Simulation summary

Formula; Symmetry; System; Method; Remark; Result
Si7 Sn1; R3m, #160; -1% biaxial strain in the (0001) plane; r²SCAN; -; average volume per atom 21.4 Å³/atom
Zn6S5Se; P31m; -; Stillinger-Weber (force field); -; average volume per atom 20.5 Å³/atom
As2 Ir2 Sr1; I4/mmm, #139; -; AM05; without LO-TO splitting; highest-frequency Γ mode without LO–TO splitting 267 1/cm
GaAl3P3Sb; P3m1; -; MACE-MPA-0 (machine-learned potential); -; "arithmetic mean of the Voigt and Reuss shear moduli 35.68 GPa; VRH-averaged elastic modulus E 92.74 GPa; stiffness matrix element C11 121.0 GPa; stiffness matrix element C12 55.83 GPa; stiffness matrix element C13 47.65 GPa; stiffness matrix element C33 151.5 GPa"
K2 O4 Rb1 Re1; I-4, #82; +1.6% biaxial strain in the (001) plane, other dimensions held; GGA-PBEsol; without LO-TO splitting; highest-frequency Γ mode without LO–TO splitting 842 1/cm
Cu1 Pt1 W2; P4/mmm, #123; -; GGA-PBEsol; -; "frequency of the lowest Γ-point optical mode (negative values denote imaginary frequencies) 106.3 1/cm; basal-plane resistivity due to electron-phonon scattering at room temperature 19.14 μΩ cm; phonon-induced electrical resistivity in the c direction at room temperature 22.96 μΩ cm; λ 0.694; electronic MFP λ_e (T = 300 K) 4.447 nm"
As1 H1 Sr1 Zn1; P3m1, #156; -; PET-OMAD-S (machine-learned potential); -; average volume per atom 18.0 Å³/atom
Ge1 Se3 Zn1; R-3, #148; -; GGA-PBEsol; -; E_form -0.26 eV atom⁻¹